Computed values

## Al2N4SnZn (space group No. 6)
PBEsol results
hole effective mass (harmonic mean over directions): 0.493 m_0

## AlBa5Ga5 (space group No. 187)
r2SCAN results
computed Eg: 0.0 eV

## Pb2ZrO4 (space group I4/mmm), at 12 GPa
M06-HF results
computed smallest valence-to-conduction band gap at the same k-point: 8.958 eV

## GeSe2Sn2Te (space group No. 42)
PBEsol results
E_form: -0.3 eV atom⁻¹